DFT results

amorphous indium gallium zinc oxide with an atomic ratio of In:Ga:Zn = 5:1:6, Ga atom (bonded to 5 O; 3.75 Å from the defect) at an O vacancy (charge +2; the missing O was bonded to 3 In and 1 Zn; nearest metals In at 2.4 Å, In at 2.5 Å, Zn at 2.7 Å, In at 2.9 Å and Zn at 3.1 Å) | r2SCAN meta-GGA (remark: such values missed their lab check; a learned potential made the glass) | quadrupole interaction constant C_Q of the ⁷¹Ga nucleus: -5.8 MHz | quadrupole asymmetry parameter η: 0.70
a-Ga2O3, Ga atom (bonded to 5 O; 3.54 Å from the defect) at interstitial H (charge +1; as a hydroxyl; nearest metals Ga at 2.2 Å, Ga at 2.3 Å, Ga at 2.6 Å, Ga at 2.9 Å and Ga at 2.9 Å) | r2SCAN meta-GGA (remark: such values missed their lab check; a learned potential made the glass; includes a lasting rearrangement of the glass) | quadrupole interaction constant C_Q of the ⁷¹Ga nucleus: 10.5 MHz | quadrupole asymmetry parameter η: 0.33
amorphous InGaZnO4, Ga atom (bonded to 5 O; 2.55 Å from the defect) at interstitial H (charge -1; as a hydroxyl; nearest metals Ga at 2.6 Å, Zn at 2.6 Å, Zn at 2.8 Å, In at 2.9 Å and In at 3.1 Å) | r2SCAN meta-GGA (remark: such values missed their lab check; a learned potential made the glass; metals trap two of the electrons, and in HSE06 such forms are almost never as stable as charge +1) | quadrupole interaction constant C_Q of the ⁷¹Ga nucleus: -15.2 MHz | quadrupole asymmetry parameter η: 0.81
amorphous indium gallium zinc oxide with an atomic ratio of In:Ga:Zn = 10:1:1, Ga atom (bonded to 4 O; to 5 O without the defect; 3.60 Å from the defect) at interstitial H (charge -1; as a hydroxyl; nearest metals Ga at 2.4 Å, In at 2.4 Å, Zn at 2.6 Å, In at 2.8 Å and In at 3.1 Å) | HSE06 on r2SCAN geometries (remark: such values missed their lab check; a learned potential made the glass; metals trap two of the electrons, and in HSE06 such forms are almost never as stable as charge +1; includes a lasting rearrangement of the glass) | quadrupole interaction constant C_Q of the ⁷¹Ga nucleus: 23.1 MHz
amorphous indium gallium zinc oxide with an atomic ratio of In:Ga:Zn = 1:2:1, Ga atom (bonded to 5 O; 3.63 Å from the defect) at an O vacancy (charge 0; the missing O was bonded to 1 Ga and 3 Zn; nearest metals Zn at 1.5 Å, Zn at 1.6 Å, Zn at 1.6 Å, Ga at 2.7 Å and In at 3.5 Å) | r2SCAN meta-GGA (remark: such values missed their lab check; a learned potential made the glass; the sign means little, as η is near 1) | quadrupole interaction constant C_Q of the ⁷¹Ga nucleus: 8.5 MHz | quadrupole asymmetry parameter η: 0.99
amorphous In-Ga-Zn oxide (In:Ga:Zn = 2:2:1), Ga atom (bonded to 5 O at 1.89 to 2.00 Å), defect-free, quenched sample 4 | HSE06 on r2SCAN geometries (remark: such values missed their lab check; a learned potential made the glass) | quadrupole interaction constant C_Q of the ⁷¹Ga nucleus: 22.4 MHz
amorphous In-Ga-O with In:Ga = 1:5, Ga atom (bonded to 6 O; 3.36 Å from the defect) at an O vacancy holding two H (charge +2; as one H on metal and a hydroxyl; the missing O was bonded to 1 In and 3 Ga; nearest metals Ga at 1.9 Å, Ga at 2.2 Å, Ga at 2.3 Å, In at 2.5 Å and Ga at 3.6 Å) | HSE06 on r2SCAN geometries (remark: such values missed their lab check; a learned potential made the glass) | quadrupole interaction constant C_Q of the ⁷¹Ga nucleus: 14.9 MHz
amorphous Ga-Zn-O with Ga:Zn = 1:1, Ga atom (bonded to 4 O at 1.84 to 1.90 Å), defect-free, quenched sample 1 | HSE06 on r2SCAN geometries (remark: such values missed their lab check; a learned potential made the glass) | quadrupole interaction constant C_Q of the ⁷¹Ga nucleus: 7.5 MHz
amorphous indium gallium zinc oxide with an atomic ratio of In:Ga:Zn = 1:3:2, Ga atom (bonded to 4 O at 1.83 to 1.88 Å), defect-free, quenched sample 3 | HSE06 on r2SCAN geometries (remark: such values missed their lab check; a learned potential made the glass) | quadrupole interaction constant C_Q of the ⁷¹Ga nucleus: 20.9 MHz
amorphous In-Ga-Zn oxide (In:Ga:Zn = 2:1:2), Ga atom (bonded to 5 O; 3.65 Å from the defect) at an O vacancy holding two H (charge +2; as one H on metal and a hydroxyl; the missing O was bonded to 1 In, 1 Ga and 2 Zn; nearest metals Zn at 1.8 Å, Zn at 2.0 Å, Ga at 2.2 Å, In at 2.9 Å and Zn at 3.3 Å) | r2SCAN meta-GGA (remark: such values missed their lab check; a learned potential made the glass) | quadrupole interaction constant C_Q of the ⁷¹Ga nucleus: -15.2 MHz | quadrupole asymmetry parameter η: 0.34
amorphous indium gallium zinc oxide with an atomic ratio of In:Ga:Zn = 1:3:6, Ga atom (bonded to 4 O; 2.76 Å from the defect) at an O vacancy holding one H (charge -1; as H on metal; the missing O was bonded to 2 Ga and 1 Zn; nearest metals Ga at 1.8 Å, Zn at 2.0 Å, Ga at 2.4 Å, Zn at 2.5 Å and Zn at 3.1 Å) | LAK on r2SCAN geometries (remark: such values missed their lab check; a learned potential made the glass; it may ionize in a larger cell; metals trap two of the electrons, and in HSE06 such forms are almost never as stable as charge +1) | quadrupole interaction constant C_Q of the ⁷¹Ga nucleus: -15.5 MHz
amorphous In-Ga-O with In:Ga = 1:1, Ga atom (bonded to 4 O at 1.83 to 1.85 Å), defect-free, quenched sample 4 | LAK on r2SCAN geometries (remark: such values missed their lab check; a learned potential made the glass) | quadrupole interaction constant C_Q of the ⁷¹Ga nucleus: 12.7 MHz
amorphous In-Ga oxide (In:Ga = 1:2), Ga atom (bonded to 5 O at 1.88 to 2.08 Å), defect-free, quenched sample 2 | LAK on r2SCAN geometries (remark: such values missed their lab check; a learned potential made the glass) | quadrupole interaction constant C_Q of the ⁷¹Ga nucleus: -14.5 MHz
amorphous In-Ga-Zn oxide (In:Ga:Zn = 4:2:3), Ga atom (bonded to 4 O; 3.69 Å from the defect) at an O vacancy holding one H (charge -1; as H on metal; the missing O was bonded to 2 In and 2 Ga; nearest metals In at 1.5 Å, Zn at 1.7 Å, In at 2.3 Å, Ga at 2.8 Å and Ga at 3.7 Å) | LAK on r2SCAN geometries (remark: such values missed their lab check; a learned potential made the glass; metals trap two of the electrons, and in HSE06 such forms are almost never as stable as charge +1; the sign means little, as η is near 1) | quadrupole interaction constant C_Q of the ⁷¹Ga nucleus: -17.8 MHz
amorphous indium gallium zinc oxide with an atomic ratio of In:Ga:Zn = 3:1:2, Ga atom (bonded to 4 O; 3.81 Å from the defect) at an O vacancy holding one H (charge -1; as H on metal; the missing O was bonded to 4 In; nearest metals In at 1.9 Å, In at 2.0 Å, In at 2.3 Å, In at 2.3 Å and Ga at 3.5 Å) | HSE06 on r2SCAN geometries (remark: such values missed their lab check; a learned potential made the glass; metals trap two of the electrons, and in HSE06 such forms are almost never as stable as charge +1) | quadrupole interaction constant C_Q of the ⁷¹Ga nucleus: 14.7 MHz
amorphous indium gallium zinc oxide with an atomic ratio of In:Ga:Zn = 2:1:3, Ga atom (bonded to 4 O at 1.83 to 1.87 Å), defect-free, quenched sample 2 | r2SCAN with semicore states (remark: such values missed their lab check; a learned potential made the glass) | quadrupole interaction constant C_Q of the ⁷¹Ga nucleus: -9.4 MHz